DFT results

We ran ωB97M-V//ωB97X-D3(BJ) on the gas-phase ion-pair formation e⁻ + iPrNH2 → iPr⁺ + NH2⁻ + e⁻ (parent molecule: isopropylamine) (remark: not checked against measurements) and found that its thermodynamic energy threshold E_thr at 0 K is 10.17 eV.
We ran ωB97M-V with measured sublimation enthalpies and rev-vdW-DF2's formation energy of the solid on the overall reaction Mo(CO)6 (g) + 2SiHCl3 (g) + 2H2 (g) → MoSi2 (s) + 6CO (g) + 6HCl (g) (remark: this method missed its lab check) and found that its 298 K reaction enthalpy is 5.32 eV.
We ran transition-state theory on rev-vdW-DF2//r²SCAN+rVV10 (no better than guessing on published processes) on the initial uptake of bis(tert-butylimido)bis(dimethylamido)molybdenum after the inhibitor aniline (100 Pa; a layer with a one-molecule gap in each cell wherever it stays) on bare W(110) versus amorphous Si3N4 with 4.3 NH2 and 4.3 NH per nm² (precursor pressure of 10 Pa) (remark: this method missed its lab check on sticking probabilities; first steps on ideal surfaces, not a film's selectivity; one patch of a glass that a learned potential made; the slab has a lower form; this approach missed its lab check on selectivity; uptake on W(110) may be too high) and found that its base-10 logarithm of the uptake rate on W(110) relative to Si3N4 at 150 °C is 6.9 and its base-10 logarithm of the uptake rate on W(110) relative to Si3N4 at 250 °C is 7.3.
We ran PBE0-D3(BJ) on gaseous SiH2(CH3)2 and found that its C-H internuclear distance is 1.09 Å, its Si-C internuclear distance is 1.87 Å and its Si-H internuclear distance is 1.49 Å.
We ran RPA@PBEsol//r²SCAN+rVV10 on HCl on an a-InGaZnO4 surface with an OH density of 6.9 nm⁻² (molecularly adsorbed at 0.86 per nm²) (remark: not checked against measurements; one small patch, and a learned potential made the glass; the surface is metastable, as it has a lower form; at best metastable, as a reacted form is lower in r2SCAN+rVV10) and found that its adsorption energy E_ads (negative = exothermic) is -0.19 eV.
When an m-HfO2 (-111) slab in vacuum (P21/c, 6 cation layers) (bare, doped with 1 Al for Hf and 1 interstitial H per 44 Å² cell, dopants in the outermost cation layer) is calculated with LDA on r²SCAN+rVV10 geometries (remark: the same calculation in r2SCAN+rVV10 missed its lab check), the ΔE_seg vs. mid-slab site (< 0 if segregation is favored) is -1.226 eV per Al.
When an isolated pair of neutral P and Zr atoms (lowest electronic state found, relative to the separate atoms) is calculated with scalar-relativistic LDA (remark: not checked against measurements), the pair interaction energy at an interatomic distance of 0.2 Å is 10970.9 eV, the pair interaction energy at an interatomic distance of 0.25 Å is 6718.6 eV, the pair interaction energy at an interatomic distance of 0.3 Å is 4380.3 eV, the pair interaction energy at an interatomic distance of 0.35 Å is 3022.9 eV, the pair interaction energy at an interatomic distance of 0.4 Å is 2179.3 eV and the pair interaction energy at an interatomic distance of 0.45 Å is 1588.1 eV.
We ran B2GP-PLYP-D3(BJ)//ωB97X-D3(BJ) on the gas-phase dissociative ionization e⁻ + Si(iPr)F3 → SiF3⁺ + iPr + 2 e⁻ (remark: not checked against measurements) and found that its thermodynamic energy threshold E_thr at 0 K is 13.04 eV.
When the gas-phase dissociative electron attachment e⁻ + ZnH(CF3) → Zn(CF3)⁻ + H is calculated with PBE0-D3(BJ)//ωB97X-D3(BJ) (remark: not checked against measurements), the thermodynamic energy threshold E_thr at 0 K is 1.55 eV.
We ran CCSD(T)//ωB97X-D3(BJ) on the gas-phase dissociative electron attachment e⁻ + SO2(OH) → SO(OH)⁻ + O (remark: not checked against measurements) and found that its thermodynamic energy threshold E_thr at 0 K is 2.69 eV.
We ran r2SCAN meta-GGA on an O atom (bonded to 1 In, 1 Ga and 2 Zn; 2.86 Å from the defect) at an O vacancy holding two H (charge +2; as one H on metal and a hydroxyl; the missing O was bonded to 3 In and 1 Ga; nearest metals Ga at 1.7 Å, In at 2.3 Å, In at 2.6 Å, In at 2.9 Å and In at 3.3 Å) in amorphous In-Ga-Zn-O (In:Ga:Zn = 3:1:1) (remark: not checked against measurements; a learned potential made the glass; without the cell's charged background, about 0.2 eV higher per unit of positive charge; with the core hole its sign may differ) and found that its O 1s binding energy shift in the initial-state approximation, relative to the O mean in the pristine film is 0.24 eV and its initial-state contribution to the O 1s binding energy shift, referenced to the same atom with no defect present is 0.25 eV.
We ran ωB97X-D3(BJ) on gaseous CuCp(NMe3) (name: (cyclopentadienyl)(trimethylamine)copper) and found that its zero-point energy is 5.619 eV.
We ran PBEsol + Boltzmann transport with a constant mean free path on Ca2Pd2Ag (space group No. 71) (relaxed using the r2SCAN functional, a the shortest axis and c the longest) (remark: not checked against measurements) and found that its three-axis average of the transverse orbital MR at a field-mean free path product of 100 T nm is 0.83 %, its three-axis average of the transverse orbital MR at a field-mean free path product of 1000 T nm is 33 %, its longitudinal orbital magnetoresistance Δρ/ρ at Bℓ = 100 T nm, averaged over three axes is 0.27 % and its longitudinal orbital magnetoresistance Δρ/ρ at Bℓ = 1000 T nm, averaged over three axes is 8.8 %.
We ran ωB97M-V/SMD//B3LYP-D4 on the fourth transition state in the aqueous cleavage of the Si-N bond of Si(CH3)(NH2)2-NHSiH3 (a cluster model of SiCN) by HF2⁻ (3 further explicit waters, etchant at 1 mol/L, associative path; at this point: Si-N breaks) and found that its Wiberg bond index (WBI) for the Si-N bond to the departing group is 0.18, its IAO-derived charge of the silicon center is 1.75 e and its intrinsic atomic orbital (IAO) charge of the departing nitrogen is -1.00 e.
We ran HSE06-D3(BJ)//r²SCAN+rVV10 on the etch step (*O)2Si(OH)2 + H2O(g) → (*O)Si(OH)3 + *OH (H2O breaking the Si-O back bond, with a neighbouring group of the surface as the proton's relay) on amorphous SiO2 with 4.1 OH per nm² (at a site where one Si atom starts bonded to O at 1.60, O at 1.63, O at 1.64, O at 1.64 Å, 1.45 nm² cell) (remark: not checked against measurements; one patch of a glass that a learned potential made; one site of one small amorphous model; the surface is metastable, as it has a lower form) and found that its adsorption energy before reaction (negative if bound) is -0.65 eV, its reaction energy relative to the separated reactants is -0.14 eV and its reaction energy from the separated reactants to the product, at the best site found is -0.42 eV.
When a Si dangling bond with three Si back-bonds near the SiO2/Si0.75Ge0.25(001) interface, the Si0.75Ge0.25 strained to Si (0.8 Å into the Si0.75Ge0.25 from interface 2, total charge 0, reaction: Si• + HCl → Si-Cl + H) is calculated with RPBE + transition-state theory with a kT/h prefactor (remark: one path at one site in one model; the released atom ends up bonded, not free; not checked against measurements), the log10(k_rev/s⁻¹) with zero-point energy correction at 125 °C is 2.2 and the log10(k_rev/s⁻¹) with zero-point energy correction at 400 °C is 6.8.
We ran transition-state theory on r²SCAN+rVV10 on the reaction SiH2Cl* → SiH2* + Cl* (decomposition of an adsorbed fragment; the group's Cl moves to a surface Si atom that is three or more bonds from its site, and its Si atom bonds to a surface Si atom that is two bonds from its site) at the two atoms of one dimer (Si-SiH2Cl and Ge-Cl) on clean Si(001)-(2×1) apart from the reaction site (slab model with a 2.36 nm² lateral cell) (remark: this method missed its lab check on barriers; a lower path may exist; a state with two lone dangling bonds may have a lower, spin-polarized form) and found that its log10 k (k in s⁻¹) at 400 °C is 7.2, its log10 k (k in s⁻¹) at 600 °C is 8.3, its log10 k (k in s⁻¹) at 800 °C is 8.9 and its log10 k (k in s⁻¹) at 1000 °C is 9.4.
When an O atom (bonded to 1 In, 1 Ga and 2 Zn; 3.83 Å from the defect) at interstitial H (charge +1; as a hydroxyl; nearest metals Ga at 2.3 Å, Zn at 2.4 Å, Ga at 2.7 Å, Zn at 2.9 Å and Ga at 3.6 Å) in amorphous In-Ga-Zn oxide (In:Ga:Zn = 1:1:2) is calculated with HSE06 on r²SCAN geometries (remark: such values missed their lab check; a learned potential made the glass; the sign means little, as η is near 1), the NQCC C_Q for ¹⁷O is -1.89 MHz.
We ran ωB97M-V//r²SCAN+rVV10 on the reaction N-H* + Hf(NMe2)4 → N-Hf(NMe2)3* + HNMe2 (Hf(NMe2)4 = tetrakis(dimethylamido)hafnium) at a full inhibitor layer of 2,2,6,6-tetramethyl-3,5-heptanedione (enol) (bound by Hthd + NH2* → C11H19O2* + NH3; 1.7 per nm²) on amorphous Si3N4 with 4.3 NH2 and 4.3 NH per nm² (1.16 nm² cell) (remark: not checked against measurements; from a constrained structure, not a true saddle; its edge-sharing tetrahedra may be unusually reactive; one patch of a glass that a learned potential made; the slab has a lower form) and found that its ETS relative to the separated reactants is 5.19 eV, its activation energy from the adsorbed state is 5.98 eV and its ΔETS, inhibited minus uninhibited surface, each at its best site is 6.17 eV.
When opening of the adsorbed cyclo[CCCHCHCH] ring into CCHCHCHC* on Al-terminated Al3Ta(110) is calculated with r²SCAN+rVV10//rev-vdW-DF2 (remark: not checked against measurements), the reaction energy for separately adsorbed reactants and products is 0.36 eV.
When cadmium-doped InAs (F-43m) with a dopant concentration of 6.6×10²⁰ atoms/cm³ (3.7% of the indium replaced) (neutral dopants in a periodic supercell, lattice constants fixed at the undoped r2SCAN+rVV10 values, without SOC) is calculated with r2SCAN meta-GGA (remark: not checked against measurements), the E_VBM − EF of the pure host at equal hole concentration with a homogeneous compensating background charge is 0.203 eV.
When an m-ZrO2 (001) slab in vacuum (P21/c, 8 cation layers) (2 H2O adsorbed on each surface per 27 Å² cell) is calculated with HSE06 on r²SCAN+rVV10 geometries (remark: this method missed its lab check; sensitive to the arrangement of H; the k-mesh can miss a band edge), the E_vac − E_VBM(bulk) averaged over both surfaces is 7.11 eV.
When the reaction Si-C + NH3 → Si-NH2 + H-C of one molecule with one Si-C bond in H-containing amorphous SiBCN (8 at.% H, simulated as Si28B24N54C8H10) (1.93 Å bond selected for a low-energy activated complex, first shell of 3 N and 1 C for the attacked Si, 2 B and 2 Si for the leaving C, Si–C–neighbor angles 95°, 112°, 129°) is calculated with PBE0-D3(BJ) on r²SCAN+rVV10 geometries (remark: barely checked against measurements; the glass is a bond-switching model; this glass's gap and easiest reactions may be those of defects; probably about 0.2 eV too low, to judge by coupled cluster on molecules), the energy of the activated complex relative to the free gas and the bare glass is 0.21 eV and the activation energy relative to the molecule's lowest-energy state next to the bond is 1.08 eV.
We ran r2SCAN meta-GGA on an O atom (bonded to 3 Ga and 1 Zn; 3.27 Å from the defect) at interstitial H (charge -1; as a hydroxyl; nearest metals Zn at 2.3 Å, Ga at 2.4 Å, Ga at 2.4 Å, In at 2.8 Å and In at 3.2 Å) in amorphous In-Ga-Zn-O (In:Ga:Zn = 1:3:2) (remark: such values missed their lab check; a learned potential made the glass; metals trap two of the electrons, and in HSE06 such forms are almost never as stable as charge +1; includes a lasting rearrangement of the glass) and found that its NQCC C_Q for ¹⁷O is -2.68 MHz and its asymmetry parameter η of the electric field gradient tensor is 0.41.
We ran rev-vdW-DF2 on the reaction 22 Mo(s) + MoO2(acac)2(g) → 10 Mo2C(s) + 3 MoO2(s) + 7 H2(g) (acac: acetylacetonate) (remark: this method missed its lab check, putting depositions too far uphill) and found that its reaction energy (electronic) is -9.83 eV, its ΔrG at 200 °C, pi = 1 bar for every gas is -14.19 eV, its ΔrG at 300 °C, pi = 1 bar for every gas is -14.71 eV and its ΔrG at 400 °C, pi = 1 bar for every gas is -15.26 eV.
When substitutional defect N_S in an unsupported 1T-HfS2 sheet one monolayer thick is calculated with r²SCAN+rVV10 (remark: depends on the cell's size; a lower bound, as the guest's own compounds aren't counted; not checked against measurements), the E_f (q = 0, Hf-rich, μ_N from N2 gas) is -0.95 eV and the E_f (q = 0, S-rich, μ_N from N2 gas) is 1.65 eV.
We ran rev-vdW-DF2//r²SCAN+rVV10 on the reaction Mo(acac)* + Hacac(g) → Mo(acac)2* + 0.5 H2(g) at the added Mo atom (originally bonded to 4 Mo) on Mo(110) with one atom added on the surface (periodic surface cell, 1.75 nm² in area) (remark: not checked against measurements; a state may be metastable) and found that its ΔE_rxn for the ligand-uptake step is -3.91 eV.
We ran HSE06 hybrid DFT on an O vacancy holding two H in amorphous In-Ga-Zn oxide (In:Ga:Zn = 5:1:3) (remark: a learned potential made the glass; not checked against measurements; a larger cell would probably lower r2SCAN's barrier at most sites) and found that its site-to-site spread (one standard deviation) of the lowest elementary-hop barrier from two metal-coordinated H to one metal-coordinated H plus a hydroxyl in the 0 charge state is 0.40 eV and its standard deviation among sites of the lowest energy barrier for two metal-bonded hydrogen atoms to combine into H2 in a single hop (charge 0) is 0.25 eV.
When the aqueous reaction of the HF2⁻ ion with Ge(OH)3-NHGe(OH)3 (a model cluster for the oxidised surface of germanium nitride) that breaks the Ge–N bond (3 additional explicit water molecules, 1 M etchant, associative mechanism) is calculated with ωB97M-V/C-PCM//B3LYP-D4 (remark: this method missed its lab check), the ΔGRC relative to isolated reactants (T = 25 °C) is 34.2 kJ mol⁻¹, the ΔG of the first intermediate (adduct) vs. separated reactants at 25 °C is -7.5 kJ mol⁻¹, the relative free energy of the second transition structure (H transfer) at 25 °C, with the sum of the isolated reactants set to zero is 20.3 kJ mol⁻¹, the free energy of intermediate 2 (an adduct) with respect to the isolated reactants at 25 °C is -20.0 kJ mol⁻¹, the Gibbs free energy of TS3 (Ge-N bond cleavage) relative to the separated reactants at 25 °C is 5.9 kJ mol⁻¹ and the free energy of the product complex with respect to the isolated reactants at 25 °C is -13.3 kJ mol⁻¹.
We ran r2SCAN meta-GGA on a Ga atom (neighbours O at 1.81, 1.82, 1.83 and 1.93 Å; nearest metal Ga at 3.05 Å; 2.53 Å from the defect) at interstitial H (charge +1; as a hydroxyl; nearest metals Ga at 2.5 Å, In at 2.7 Å, Ga at 2.9 Å, Ga at 3.2 Å and In at 3.2 Å) in amorphous In-Ga oxide (In:Ga = 3:1) (remark: such values missed their lab check; a learned potential made the glass; the sign means little, as η is near 1) and found that its ⁷¹Ga quadrupolar coupling constant C_Q is -14.0 MHz and its asymmetry parameter η of the electric field gradient tensor is 0.97.
When an α-In2Se3-type monolayer of In2S3 in its polar form (the polar form is taken with its fourfold metal below and sixfold above, in an applied vertical field D/ε0, positive upward, atoms held fixed, steps are vacuum above minus below, without the applied field's own drop) is calculated with DFT (PBEsol) (remark: not checked against measurements), the Δφ (D/ε0 = 2 V/nm) is 59.1 mV.
When an isolated pair of neutral S and Ga atoms (lowest electronic state found, spin-unrestricted) is calculated with scalar-relativistic r²SCAN, the ⟨S²⟩ value at R = 0.5 Å is 0.76, the ⟨S²⟩ value at R = 0.6 Å is 0.75, the ⟨S²⟩ value at R = 0.7 Å is 0.75, the ⟨S²⟩ value at R = 0.8 Å is 0.75, the ⟨S²⟩ value at R = 0.9 Å is 0.75 and the ⟨S²⟩ value at R = 1 Å is 0.75.